At the EAM (force field) level, cubic Mo15Co (Pm-3m, no. 221) (uniaxial strain ∥ [111]: +1.5%, transverse dimensions constant) shows an energy relative to the unstrained structure of 4.070 meV atom⁻¹ and a uniaxial stress σ (positive in tension) of 5.512 GPa.
According to MACE-MPA-0 (machine-learned potential), CsScH2P2O8 (P21/c) (+4.5% uniaxial strain along [100], other dimensions held) has an energy relative to the unstrained structure of 7.768 meV atom⁻¹ and a uniaxial stress σ (positive in tension) of 4.046 GPa.
At the PBEsol level, tetragonal Pt4NiCu5 (P4/mmm, no. 123) (+1% equibiaxial strain in (001)) shows an energy relative to the unstrained structure of 0.908 meV atom⁻¹ and an average of the two in-plane principal stresses (tension taken as positive) of 1.224 GPa.
At the Stillinger-Weber (force field) level, rhombohedral Cd3Zn5Se4Te4 (R3m, no. 160) (uniaxial strain ∥ [0001]: -2.25%, transverse dimensions constant) shows an energy relative to the unstrained structure of 4.283 meV atom⁻¹ and a uniaxial stress σ (positive in tension) of -2.271 GPa.
At the MACE-MPA-0 (machine-learned potential) level, tetragonal Ba2LuWO6 (P4/mmm, no. 123) (-1% [100] uniaxial strain) shows an energy relative to the unstrained structure of 0.983 meV atom⁻¹ and a uniaxial stress σ (positive in tension) of -2.113 GPa.
According to r2SCAN, orthorhombic CuCoSnSe4 (Imma, no. 74) (+1% equibiaxial strain in (001)) has an energy relative to the unstrained structure of 1.493 meV atom⁻¹ and an average of the two in-plane principal stresses (tension taken as positive) of 1.131 GPa.
At the SevenNet-0 (machine-learned potential) level, orthorhombic TiNiCu4Al2 (Pmmm, no. 47) (+2% biaxial strain in (010), no Poisson relaxation) (remark: doubtful: it relaxed to a cell whose proportions differ from the given one's by over 8%) shows an energy relative to the unstrained structure of 8.584 meV atom⁻¹ and an average of the two in-plane principal stresses (tension taken as positive) of 5.182 GPa.
At the LDA level, hexagonal IrNi5 (P-62m, no. 189) (+1.5% biaxial strain in (0001), no Poisson relaxation) shows an energy relative to the unstrained structure of 9.224 meV atom⁻¹ and an average of the two in-plane principal stresses (tension taken as positive) of 8.603 GPa.
According to LDA, Ga3NAs2 (I-4m2) (-0.8% biaxial strain in the (001) plane) has an energy relative to the unstrained structure of 1.172 meV atom⁻¹ and an average of the two in-plane principal stresses (tension taken as positive) of -1.252 GPa.
According to r2SCAN, rhombohedral CdHg3S4 (R3m, no. 160) (-2.4% [11-20] uniaxial strain) has an energy relative to the unstrained structure of 2.101 meV atom⁻¹ and a uniaxial stress σ (positive in tension) of -1.050 GPa.
According to MACE-MPA-0 (machine-learned potential), SrTa4O11 (P6322) (+2% uniaxial strain along [1-100]) has an energy relative to the unstrained structure of 1.504 meV atom⁻¹ and a uniaxial stress σ (positive in tension) of 1.917 GPa.
According to r²SCAN+rVV10, triclinic C9H5N (P-1, no. 2) (+3% equibiaxial strain in (010)) has an energy relative to the unstrained structure of 2.311 meV atom⁻¹ and an average of the two in-plane principal stresses (tension taken as positive) of 1.068 GPa.
At the r2SCAN level, trigonal Ga8As3Sb5 (P3m1, no. 156) (+2.25% shear, axes [11-20] and [1-100]) shows an energy relative to the unstrained structure of 1.622 meV atom⁻¹ and a shear stress component of 0.862 GPa.
According to PBEsol, cubic TiMoMn4 (F-43m, no. 216) (+1.6% equibiaxial strain in (001)) has an energy relative to the unstrained structure of 5.183 meV atom⁻¹ and an average of the two in-plane principal stresses (tension taken as positive) of 4.296 GPa.
At the PET-OMAD-S (machine-learned potential) level, hexagonal La2Pt8NiPd (P6/mmm, no. 191) (+2% equibiaxial strain in (10-10)) shows an energy relative to the unstrained structure of 11.62 meV atom⁻¹ and an average of the two in-plane principal stresses (tension taken as positive) of 5.055 GPa.
According to PET-MAD-S 1.6 (machine-learned potential), monoclinic Mo2As3 (C2/m, no. 12) (-1.6% equibiaxial strain in (001)) has an energy relative to the unstrained structure of 6.075 meV atom⁻¹ and an average of the two in-plane principal stresses (tension taken as positive) of -3.434 GPa.
At the SevenNet-0 (machine-learned potential) level, monoclinic Ce2Ru2Al2C (C2/m, no. 12) (-0.5% [100] uniaxial strain) shows an energy relative to the unstrained structure of 0.110 meV atom⁻¹ and a uniaxial stress σ (positive in tension) of -0.368 GPa.
According to PET-OMat-S (machine-learned potential), tetragonal TiCo4Al3 (P4/mmm, no. 123) (+2.4% equibiaxial strain in (110)) has an energy relative to the unstrained structure of 12.49 meV atom⁻¹ and an average of the two in-plane principal stresses (tension taken as positive) of 6.592 GPa.
According to MACE-MPA-0 (machine-learned potential), rhombohedral MnFe3Si4 (R3, no. 146) (-0.8% equibiaxial strain in (0001)) has an energy relative to the unstrained structure of 1.633 meV atom⁻¹ and an average of the two in-plane principal stresses (tension taken as positive) of -3.012 GPa.
At the SevenNet-l3i5 (machine-learned potential) level, tetragonal CuSnSb2 (I-42d, no. 122) (+1.5% biaxial strain in (001), no Poisson relaxation) shows an energy relative to the unstrained structure of 4.036 meV atom⁻¹ and an average of the two in-plane principal stresses (tension taken as positive) of 1.374 GPa.
According to r2SCAN, tetragonal HZO (HfZrO4) (P-4m2, no. 115) (+2.4% equibiaxial strain in (001)) has an energy relative to the unstrained structure of 22.22 meV atom⁻¹ and an average of the two in-plane principal stresses (tension taken as positive) of 13.42 GPa.
According to PET-OMAD-S (machine-learned potential), tetragonal Cd2OTe (I-42d, no. 122) (+1.5% biaxial strain in (100), no Poisson relaxation) has an energy relative to the unstrained structure of 4.224 meV atom⁻¹ and an average of the two in-plane principal stresses (tension taken as positive) of 1.888 GPa.
At the r2SCAN level, monoclinic BaHfAsPO8 (Cm, no. 8) (+0.8% equibiaxial strain in (100)) shows an energy relative to the unstrained structure of 0.779 meV atom⁻¹ and an average of the two in-plane principal stresses (tension taken as positive) of 1.289 GPa.
At the SevenNet-0 (machine-learned potential) level, Ba2ZrS2Te2 (I4/mmm) (-3% uniaxial strain along [001]) shows an energy relative to the unstrained structure of 4.276 meV atom⁻¹ and a uniaxial stress σ (positive in tension) of -1.434 GPa.